Calculated properties

r²SCAN+rVV10 on rev-vdW-DF2 geometries predicts that an ordered monolayer of the phosphonic acid C11H25O3P (R-PO(OH)2 → RPO3H* + ½ H2, R = undecyl) on (111) face of bare aluminum (4.84 molecules per nm², 1 per cell) (remark: not checked against measurements; a thicker slab binds a little more weakly) has a reaction energy per molecule relative to the uncoated surface and gas-phase molecules (negative = favorable) of -3.34 eV. rev-vdW-DF2 gives an ordered monolayer of the phosphonic acid C11H25O3P (R-PO(OH)2 → RPO3H* + H*, R = undecyl, H* on a surface anion) on adsorbate-free rutile-type TiO2(110) (2.61 molecules per nm², 1 per cell) (remark: not checked against measurements; sensitive to the slab's thickness) a reaction energy per molecule relative to the uncoated surface and gas-phase molecules (negative = favorable) of -3.38 eV and an area-normalized reaction energy with respect to the uncoated substrate and the vapor (negative values favorable) of -8.8 eV/nm².